Calculated properties

compound  symmetry  functional  result
LiAc₃B₂O₈  No. 164  r2SCAN  electron effective mass mn* (density of states) 1.5 m_0; effective DOS Nc (T = 300 K) 4.7e+19 cm^-3; energy separation between the two lowest conduction bands 0.00 eV; hole mass 1.6 m_0; mh* (DOS) 2.6 m_0; effective DOS Nv (T = 300 K) 1.1e+20 cm^-3
SmAsTe  No. 62  r2SCAN+rVV10  electron effective mass mn* (density of states) 0.31 m_0; effective DOS Nc (T = 300 K) 4.4e+18 cm^-3; energy separation between the two lowest conduction bands 0.00 eV; hole mass 0.36 m_0; mh* (DOS) 1.1 m_0; effective DOS Nv (T = 300 K) 3e+19 cm^-3
C5H9GdN2O8  C2221  r2SCAN+rVV10  electron effective mass mn* (density of states) 16 m_0; effective DOS Nc (T = 300 K) 1.6e+21 cm^-3; CB1–CB2 separation within the CBM spin channel 0.00 eV; hole mass 9.5 m_0; mh* (DOS) 9.6 m_0; effective DOS Nv (T = 300 K) 7.5e+20 cm^-3
SrTiF₅  No. 14  r2SCAN+U  electron effective mass mn* (density of states) 29 m_0; effective DOS Nc (T = 300 K) 4e+21 cm^-3; CB1–CB2 separation within the CBM spin channel 0.00 eV; mh* (DOS) 29 m_0; effective DOS Nv (T = 300 K) 4e+21 cm^-3; valence-band separation Ev1 − Ev2 within the VBM spin channel 0.00 eV
RbNaNi₂Cl₈  No. 148  r2SCAN+U+rVV10  electron effective mass mn* (density of states) 12 m_0; effective DOS Nc (T = 300 K) 9.9e+20 cm^-3; CB1–CB2 separation within the CBM spin channel 0.00 eV; hole mass 6.1 m_0; mh* (DOS) 7.6 m_0; effective DOS Nv (T = 300 K) 5.2e+20 cm^-3
Na₃Y₂UTe₆  No. 12  r2SCAN+rVV10  electron effective mass mn* (density of states) 1.0 m_0; effective DOS Nc (T = 300 K) 2.6e+19 cm^-3; CB1–CB2 separation within the CBM spin channel 0.00 eV; hole mass 40 m_0; mh* (DOS) 16 m_0; effective DOS Nv (T = 300 K) 1.6e+21 cm^-3
Sr₃SbCl₃  No. 221  r2SCAN+rVV10  electron effective mass mn* (density of states) 1.3 m_0; effective DOS Nc (T = 300 K) 3.7e+19 cm^-3; energy separation between the two lowest conduction bands 0.00 eV; hole mass 0.47 m_0; mh* (DOS) 1.1 m_0; effective DOS Nv (T = 300 K) 2.7e+19 cm^-3
BaFeBP₂O₉  No. 2  r2SCAN+U  electron effective mass mn* (density of states) 26 m_0; effective DOS Nc (T = 300 K) 3.2e+21 cm^-3; CB1–CB2 separation within the CBM spin channel 0.01 eV; hole mass 28 m_0; mh* (DOS) 15 m_0; effective DOS Nv (T = 300 K) 1.4e+21 cm^-3
C₁₇H₁₅BrO₂  No. 4  r2SCAN+rVV10  electron effective mass mn* (density of states) 6.0 m_0; effective DOS Nc (T = 300 K) 3.6e+20 cm^-3; energy separation between the two lowest conduction bands 0.00 eV; hole mass 8.0 m_0; mh* (DOS) 5.0 m_0; effective DOS Nv (T = 300 K) 2.8e+20 cm^-3
RaGdAgTe3  Cmcm  r2SCAN+rVV10  electron effective mass mn* (density of states) 0.79 m_0; effective DOS Nc (T = 300 K) 1.7e+19 cm^-3; CB1–CB2 separation within the CBM spin channel 0.35 eV; hole mass 0.49 m_0; mh* (DOS) 0.54 m_0; effective DOS Nv (T = 300 K) 1e+19 cm^-3
Rb₃Na(CO₃)₂  No. 164  r2SCAN  electron effective mass mn* (density of states) 0.58 m_0; effective DOS Nc (T = 300 K) 1.1e+19 cm^-3; energy separation between the two lowest conduction bands 1.44 eV; hole mass 4.4 m_0; mh* (DOS) 5.7 m_0; effective DOS Nv (T = 300 K) 3.4e+20 cm^-3
TlCeS₂Cl  No. 11  r2SCAN+rVV10  electron effective mass mn* (density of states) 28 m_0; effective DOS Nc (T = 300 K) 3.7e+21 cm^-3; energy separation between the two lowest conduction bands 0.00 eV; hole mass 1.1 m_0; mh* (DOS) 1.9 m_0; effective DOS Nv (T = 300 K) 6.6e+19 cm^-3